compound	symmetry	case	functional	remark	formation enthalpy [eV]
Zn₉Ag₂Ca	C2/m	neutral Zn vacancy defect (v_Zn) (site 3 of 3), 36-atom cell, from the pure elements	vdW-DF3-opt2	doubtful: it includes the strain energy of another functional's geometry	0.18